## parallel bilayer of GaSe-type AlTe sliding from AbbA BccB to AbbA CaaC stacking, stacking written from the bottom layer up, anion sites capitalized
HSE06-D3(BJ) on r²SCAN+rVV10 geometries results
remark: not checked against measurements
change in the electrostatic potential step (top vacuum minus bottom vacuum): 38.2 mV
switchable 2D polarisation (half the magnitude of the change in vertical dipole per unit area): 0.169 pC/m

## parallel bilayer GaSe sliding from the AbbA BccB to the AbbA CaaC configuration, 4 GPa out-of-plane compression, bottom-to-top site notation, anions capitalized
HSE06-D3(BJ) on r²SCAN+rVV10 geometries results
remark: not checked against measurements
change in the electrostatic potential step (top vacuum minus bottom vacuum): 80.3 mV
switchable 2D polarisation (half the magnitude of the change in vertical dipole per unit area): 0.355 pC/m

## bilayer of GaSe-type Ga2SSe (Se-Ga-Ga-S from the bottom) on GaSe sliding from AbbA BccB to AbbA CaaC stacking, atomic planes listed from the bottom, A/B/C for anions, layers strained to share one in-plane unit cell
HSE06-D3(BJ) on r²SCAN+rVV10 geometries results
remark: not checked against measurements
change in the electrostatic potential step (top vacuum minus bottom vacuum): 32.4 mV
switchable 2D polarisation (half the magnitude of the change in vertical dipole per unit area): 0.143 pC/m

## bilayer of H-MoSeTe (Te-Mo-Se from the bottom) on H-MoSeTe (Se-Mo-Te from the bottom) sliding from AbA BcB to AbA CaC stacking, stacking written from the bottom layer up, anion sites capitalized
HSE06-D3(BJ) on r²SCAN+rVV10 geometries results
remark: not checked against measurements
change in the electrostatic potential step (top vacuum minus bottom vacuum): 58.9 mV
switchable 2D polarisation (half the magnitude of the change in vertical dipole per unit area): 0.261 pC/m